According to r²SCAN+rVV10, a Zn dopant on a Cu site in L12 AuCu<sub>3</sub> [No. 221] (on 1 of 24 sublattice sites) (remark: doubtful) has a substitution energy E<sub>sub</sub> of -0.3 eV. According to PBEsol, Co substituting for Pt (next to 4 Al, 4 Ni and 4 Pt) in Pt4Ni3Al2 [C2/m] (1 in 16) has a substitution energy E<sub>sub</sub> of 0.8 eV. At the HSE06 level, a Cu dopant on an Al site (site 2 of 2) in Al<sub>4</sub>Zr<sub>2</sub>C<sub>5</sub> [No. 12] (on 1 of 12 sublattice sites) shows a substitution energy E<sub>sub</sub> of 3.7 eV. According to r2SCAN, a Cd dopant on a Ni site in Ni<sub>2</sub>In<sub>3</sub> [No. 164] (on 1 of 12 sublattice sites) has a substitution energy E<sub>sub</sub> of 1.2 eV. At the HSE06 level, Ti substituting for V in VIr2Co [P4/mmm] (1 in 8) (remark: doubtful: it includes the strain energy of another functional's geometry) shows a substitution energy E<sub>sub</sub> of -1.1 eV. At the SOGGA level, an Au dopant on a Mo site in C11b MoGe<sub>2</sub> (on 1 of 16 sublattice sites) (remark: doubtful: it includes the strain energy of another functional's geometry) shows a substitution energy E<sub>sub</sub> of 2.5 eV. According to PET-OMAD-S (machine-learned potential), a W dopant on a Ta site (site 2 of 2) in Ta<sub>4</sub>VMoC<sub>4</sub> [No. 2] (on 1 of 12 sublattice sites) has a substitution energy E<sub>sub</sub> of 0.9 eV. At the r2SCAN level, a Co dopant on a Ge site in Ti<sub>5</sub>Ge<sub>3</sub> [No. 193] (on 1 of 12 sublattice sites) shows a substitution energy E<sub>sub</sub> of 2.0 eV. At the r²SCAN+SOC level, Y substituting for Au in Au [Im-3m] (1 in 32) (remark: doubtful) shows a substitution energy E<sub>sub</sub> of -2.8 eV. At the HSE06 level, a Te dopant on a Se site in CdSe [No. 225] (on 1 of 27 sublattice sites) (remark: doubtful: it includes the strain energy of another functional's geometry) shows a substitution energy E<sub>sub</sub> of 0.6 eV. At the HSE06+D3(BJ) level, a Te dopant on a Se site in V<sub>2</sub>Se [No. 129] (on 1 of 8 sublattice sites) (remark: doubtful: it includes the strain energy of another functional's geometry) shows a substitution energy E<sub>sub</sub> of 1.1 eV. At the r2SCAN level, a Pd dopant on an Al site (site 3 of 3) in RuAl<sub>6</sub> [No. 63] (on 1 of 24 sublattice sites) shows a substitution energy E<sub>sub</sub> of -0.9 eV.